First-principles data

Compound	Symmetry	Case	Method	Remark	Result
W2N	I41/amd	Ta migration by the interstitial mechanism	PBEsol on r2SCAN geometries	not checked against measurements; the host's order may not be its lowest	energy of the true interstitial above the lowest form, where it takes a host atom's site 1.10 eV
BH2⁻ formation from gaseous BH2(OH2) by electron-induced dipolar dissociation with loss of H2O⁺	-	-	PBE0-D3(BJ)//ωB97X-D3(BJ)	not checked against measurements; a ground state's spin is unsure; the neutral has a lower form	thermochemical threshold energy at 0 K 12.66 eV
hydroxylated α-Al2O3(0001), with 15.3 bridging OH per nm²	-	Ti atom (in Cl3Ti; bonded to 3 Cl, and to 3 O of the surface) of the adsorbed product of the step O-H* + TiCl4 → O-TiCl3* + HCl, coverage 0.73 per nm²	HSE06 ΔSCF on r2SCAN+rVV10 geometries	not checked against measurements; the product may have lower forms; less sure, as electrons probably drifted into a level that the hole pulls down; less sure for a transition metal in a compound	core-level Ti 2p3/2 binding-energy shift (relative to Ti bonded to 4 Cl in gaseous TiCl4) -2.76 eV
Si(OH)2F–OSi(OH)3 + H2O (aqueous Si–O cleavage assisted by HF, SiO2 cluster model)	-	3 further explicit waters, etchant at 1 mol/L, an alternative to the lowest path found, associative path	r2SCAN-D4/SMD//B3LYP-D4	this method missed its lab check	Gibbs energy barrier at 25 °C (largest rise from the reactants or any minimum reached first) 75.0 kJ/mol